Calculated properties

At the HSE12 level, Cd2 In1 Na1 S4 [Cm, no. 8] shows a calculated E_g (direct) of 2.600 eV and a median ħω of optical transitions of 7.353 eV.

At the HSE06 level, K2MoO4 [Fd-3m] shows a calculated E_g (direct) of 6.318 eV.